Simulation summary

When Mg2ZnS3 in Cmc2_1, No. 36 is calculated with r2SCAN+U, scaled to measurement, the Mn²⁺ luminescence energy from r2SCAN+U is 2.31 eV.